Within PBEsol+SOC, the (11-20) surface of Fe (space group P6/mmm) (3.8 Å film) is found to have a surface energy of 2.67 J m-2. In the lab, Fe (δ, Im-3m) shows a mean surface energy of 2.08 J/m² (polycrystal).
Ni$_2$Co$_4$PdPt (space group Pm) was studied in HSE12s (remark: doubtful: it includes the strain energy of another functional's geometry), where its enthalpy of mixing ΔH$_{mix}$ from the P3m1 end members NiCo$_2$Pd and NiCo$_2$Pt equals -59.7 meV/atom.
MoCo$_2$Ni (space group I-4m2) was studied in HSE06 (remark: doubtful: it includes the strain energy of another functional's geometry), where its ΔE$_f$ equals 0.10 eV/atom.
Within r2SCAN, a neutral native K interstitial in ordered Rb$_{0.8}$K$_{0.2}$H (space group R-3m) (simulation box of 40 atoms) is found to have a largest displacement magnitude among host-lattice atoms of 0.822 Å.